Compound; Space group; Functional; Result
Ti2Ta4C3As3; C2/c; r2SCAN; "electrons per atom (filled shells, Ti 3d) 2.9; band centre from the Fermi level (filled shells, Ti 3d) -3.02 eV; electrons per atom (filled shells, Ta 5d) 3.9; electrons per atom (filled shells, C 2p) 3.3; band centre from the Fermi level (filled shells, C 2p) -4.69 eV; electrons per atom (filled shells, As 4s) 1.5"
RbBiIF3; C2/m; r2SCAN; "electrons per atom (filled shells, I 5p) 5.5; band centre from the valence band top (filled shells, I 5p) -0.87 eV; electrons per atom (filled shells, F 2p) 5.6; band centre from the valence band top (filled shells, F 2p) -4.00 eV"
Y3Mg3RhCu2; P-62m; r2SCAN; "electrons per atom (filled shells, Y 4d) 2.3; band centre from the Fermi level (filled shells, Y 4d) -1.85 eV; electrons per atom (filled shells, Rh 4d) 8.8; band centre from the Fermi level (filled shells, Rh 4d) -2.29 eV; electrons per atom (filled shells, Cu 3d) 9.7; band centre from the Fermi level (filled shells, Cu 3d) -3.26 eV"
La4C2Cl5; Immm; r²SCAN+rVV10; "electrons per atom (filled shells, La 5d) 1.8; band centre from the Fermi level (filled shells, La 5d) -3.69 eV; electrons per atom (filled shells, La 4f) 0.2; band centre from the Fermi level (filled shells, La 4f) -2.97 eV; electrons per atom (filled shells, C 2p) 3.0; band centre from the Fermi level (filled shells, C 2p) -3.64 eV"
FeGaRuO6; P-31c; r²SCAN+U; "electrons per atom (filled shells, Fe 3d) 5.6; band centre from the Fermi level (filled shells, Fe 3d) -6.18 eV; electrons per atom (filled shells, Ga 4s) 0.5; band centre from the Fermi level (filled shells, Ga 4s) -6.16 eV; electrons per atom (filled shells, Ga 4p) 0.6; band centre from the Fermi level (filled shells, Ga 4p) -4.68 eV"
C18H20CuN2O4; P-1; r²SCAN+rVV10; "electrons per atom (filled shells, C 2p) 2.8; band centre from the valence band top (filled shells, C 2p) -5.35 eV; electrons per atom (filled shells, O 2p) 4.6; band centre from the valence band top (filled shells, O 2p) -5.02 eV"
MgCu4Si2; R-3m; r2SCAN; "electrons per atom (filled shells, Cu 3d) 9.7; band centre from the Fermi level (filled shells, Cu 3d) -3.64 eV; electrons per atom (filled shells, Si 3p) 3.8; band centre from the Fermi level (filled shells, Si 3p) -3.80 eV"
BaBi2Te4; Cmcm; r²SCAN+rVV10; "electrons per atom (filled shells, Ba 5p) 6.0; band centre from the valence band top (filled shells, Ba 5p) -13.06 eV; electrons per atom (filled shells, Bi 6s) 2.0; band centre from the valence band top (filled shells, Bi 6s) -10.59 eV; electrons per atom (filled shells, Bi 6p) 2.5; electrons per atom (filled shells, Te 5s) 1.8"